First-principles data

## ordered MoS0.5Te1.5 (P-6m2), ordered, space group P3m1, 12% unlike pairs
DFT-HSE06 results
remark: doubtful: it includes the strain energy of another functional's geometry
ΔE relative to the P3m1 ordered structure (22% unlike pairs): 11.86 meV per atom